Simulation summary

TiZrSi2O8 in I-4m2 by MACE-MPA-0 (machine-learned potential) → mean atomic volume 10.7 Å3/atom
WGeSi in Cmcm, +1% biaxial strain in the (010) plane by LAK → mean atomic volume 14.6 Å3/atom
WMo2Si6 in C222, (010) plane strained biaxially by +0.5% by PBEsol → mean atomic volume 13.4 Å3/atom
HfZr2Ti2N5 in C2/m by SevenNet-0 (machine-learned potential) → mean atomic volume 11.2 Å3/atom
ScBN2 in C2/m by rVV10 → mean atomic volume 9.5 Å3/atom
NiIn2 in Fm-3m by r²SCAN → mean atomic volume 19.6 Å3/atom
Al4NPAs2 in P-42m, external pressure of 2 GPa by PBEsol → mean atomic volume 18.0 Å3/atom
SnSiO4 in C2 by PBE → mean atomic volume 18.8 Å3/atom